{"formula": "orthorhombic ordered Sr0.5Ca0.5Ge2", "sg": "Immm", "xc": "r2SCAN", "absorption of a small sphere in water (400 to 700 nm) [μm²/μm³]": 12, "absorption of a small sphere in water (700 to 1350 nm) [μm²/μm³]": 13}